Within r2SCAN+rVV10, H-phase Ti2AlN(0001) on top of cubic BaO(100), fit 2 (remark: this method failed a lab check: work of separation) is found to have a W_sep of 1.05 J m⁻².
Within r2SCAN+rVV10, P3121 BaZnO2(01-12) on F-43m ScNiSb(100) is found to have a W_sep of 1.77 J m⁻², a shortest nearest-neighbour distance across the interface of 1.80 angstrom and a dipole-induced potential shift at the interface of -0.785 eV.
Within r2SCAN+rVV10, monoclinic Ti8Se3(001) on top of cubic CoAl(110) is found to have a W_sep of 3.15 J m⁻², a shortest nearest-neighbour distance across the interface of 2.18 angstrom and a ΔΦ (Ti8Se3 relative to CoAl) of -1.29 eV.
Within r2SCAN+rVV10, Pm-3m LaAlO3(110) on Fm-3m ZrO2(110) is found to have a W_sep of 1.97 J m⁻², a shortest nearest-neighbour distance across the interface of 2.10 angstrom and a dipole-induced potential shift at the interface of 0.579 eV.
Im-3m Cr(110) on R-3m NaHF2(01-12) was studied in r2SCAN+rVV10 (remark: this method failed a lab check: work of separation), where its W_sep equals 0.494 J m⁻².
cubic FeNi3(111) on top of orthorhombic Si2N2O(010) was studied in r2SCAN+rVV10 (remark: this method failed a lab check: work of separation), where its W_sep equals 2.36 J m⁻².
Pnma TaVO5(100) on R-3m MgAl2Se4(0001) was studied in r2SCAN+rVV10, where its W_sep equals 0.0833 J m⁻², its shortest nearest-neighbour distance across the interface equals 2.03 angstrom and its dipole-induced potential shift at the interface equals 0.896 eV.
Within r2SCAN+rVV10, cubic TiN(100) on top of tetragonal Ag2BaGeS4(001) (remark: this method failed a lab check: work of separation) is found to have a W_sep of 0.723 J m⁻².
Within r2SCAN+rVV10, H-phase Ti2AlN(0001) on top of 413 MAX phase AlTi4N3(0001) is found to have a W_sep of 5.43 J m⁻², a shortest nearest-neighbour distance across the interface of 2.96 angstrom and a ΔΦ (Ti2AlN relative to AlTi4N3) of -0.00799 eV.
Bi2Te3/ZrSe3 bilayer was studied in r2SCAN+rVV10 with HSE06 band edges, where its conduction band step from ZrSe3 to Bi2Te3 equals -0.445 eV.
cubic LaCd(100) on top of hexagonal InN(10-10) was studied in r2SCAN+rVV10 with HSE06 band edges (remark: this method failed a lab check: a barrier's change between two metals on one substrate), where its n-type barrier height equals -0.909 eV and its p-type barrier height equals 1.59 eV.
β-Al0.5In0.25Ga1.25O3/β-Ga1.75In0.25O3, (010) orientation, at the in-plane lattice constant of β-Al0.5In0.25Ga1.25O3 was studied in a dielectric-dependent hybrid + spin-orbit coupling (remark: this method failed a lab check: barrier for holes), where its valence band step from β-Ga1.75In0.25O3 to β-Al0.5In0.25Ga1.25O3 equals 0.122 eV.